First-principles data

* ScNbP [Pnma]: DFT (r2SCAN) Sc 3d orbital occupancy per atom 1.9, barycentre of the filled part of the Sc 3d band referenced to the Fermi energy -1.79 eV, Nb 4d orbital occupancy per atom 4.4, barycentre of the filled part of the Nb 4d band referenced to the Fermi energy -2.08 eV, P 3p orbital occupancy per atom 3.8, barycentre of the filled part of the P 3p band referenced to the Fermi energy -4.02 eV
* PdSr₂Si₂ [C2/m]: DFT (r2SCAN) Pd 4d orbital occupancy per atom 9.5, barycentre of the filled part of the Pd 4d band referenced to the Fermi energy -3.21 eV, Si 3p orbital occupancy per atom 3.5, barycentre of the filled part of the Si 3p band referenced to the Fermi energy -2.17 eV
* InPt₆Ba₂Ge [C2/m]: DFT (r2SCAN) In 5p orbital occupancy per atom 2.3, barycentre of the filled part of the In 5p band referenced to the Fermi energy -3.13 eV, Ge 4s orbital occupancy per atom 1.4, barycentre of the filled part of the Ge 4s band referenced to the Fermi energy -9.53 eV, Ge 4p orbital occupancy per atom 2.9, barycentre of the filled part of the Ge 4p band referenced to the Fermi energy -3.94 eV
* MoCr₂F₈ [C2/m]: r2SCAN+U Cr 3d orbital occupancy per atom 4.0, barycentre of the filled part of the Cr 3d band referenced to the Fermi energy -3.48 eV, Mo 4d orbital occupancy per atom 3.8, barycentre of the filled part of the Mo 4d band referenced to the Fermi energy -4.23 eV, F 2p orbital occupancy per atom 5.6, barycentre of the filled part of the F 2p band referenced to the Fermi energy -6.47 eV
* In2AmTe4 [Cccm]: r2SCAN+rVV10 In 5s orbital occupancy per atom 1.1, barycentre of the filled part of the In 5s band referenced to the Fermi energy -6.53 eV, In 5p orbital occupancy per atom 1.7, Am 6d orbital occupancy per atom 1.5, Am 5f orbital occupancy per atom 6.9, barycentre of the filled part of the Am 5f band referenced to the Fermi energy -0.21 eV
* Sr3Pd3Cu [C2/m]: DFT (r2SCAN) Pd 4d orbital occupancy per atom 9.7, barycentre of the filled part of the Pd 4d band referenced to the Fermi energy -2.59 eV, Cu 3d orbital occupancy per atom 9.8, barycentre of the filled part of the Cu 3d band referenced to the Fermi energy -2.44 eV
* Al₃Cu₂Ca₄ [C2/m]: DFT (r2SCAN) Cu 3d orbital occupancy per atom 9.8, barycentre of the filled part of the Cu 3d band referenced to the Fermi energy -3.44 eV, Al 3p orbital occupancy per atom 3.0, barycentre of the filled part of the Al 3p band referenced to the Fermi energy -2.22 eV
* Pd₂SrGeSi [I4mm]: DFT (r2SCAN) Si 3p orbital occupancy per atom 3.0, barycentre of the filled part of the Si 3p band referenced to the Fermi energy -3.22 eV
* Ga₄Zn₃PdLa₂ [P4̄m2]: DFT (r2SCAN) La 5d orbital occupancy per atom 2.3, barycentre of the filled part of the La 5d band referenced to the Fermi energy -2.21 eV, La 4f orbital occupancy per atom 0.2, barycentre of the filled part of the La 4f band referenced to the Fermi energy -1.61 eV, Pd 4d orbital occupancy per atom 9.3, barycentre of the filled part of the Pd 4d band referenced to the Fermi energy -3.16 eV
* VAlNaCl₆ [P3̄1c]: r2SCAN+U Al 3p orbital occupancy per atom 1.5, V 3d orbital occupancy per atom 3.6, mean energy of the filled vanadium 3d states measured from the valence band edge -0.81 eV, Cl 3p orbital occupancy per atom 5.5, mean energy of the filled chlorine 3p states measured from the valence band edge -3.69 eV
* Sn₃AlSr₄ [Pmm2]: DFT (r2SCAN) Al 3p orbital occupancy per atom 2.8, barycentre of the filled part of the Al 3p band referenced to the Fermi energy -1.44 eV, Sn 5s orbital occupancy per atom 1.6, barycentre of the filled part of the Sn 5s band referenced to the Fermi energy -7.31 eV, Sn 5p orbital occupancy per atom 3.6, barycentre of the filled part of the Sn 5p band referenced to the Fermi energy -1.99 eV
* PtNiF₆ [P3̄1c]: r2SCAN+U Ni 3d orbital occupancy per atom 8.1, mean energy of the filled nickel 3d states measured from the valence band edge -2.28 eV, Pt 5d orbital occupancy per atom 7.4, mean energy of the filled platinum 5d states measured from the valence band edge -3.20 eV, F 2p orbital occupancy per atom 5.6, mean energy of the filled fluorine 2p states measured from the valence band edge -3.69 eV